Calculations on Ti4TaNbMoAl9 in Pmmm with DFT-LDA yield a mean nearest-neighbour (NN) distance of molybdenum for a coordination number of 12 of 2.771 angstrom. With DFT (PBEsol), we obtain for orthorhombic MoCr<sub>2</sub>B<sub>12</sub> in Immm, no. 71 a mean nearest-neighbour (NN) distance of molybdenum for a coordination number of 12 of 2.231 angstrom.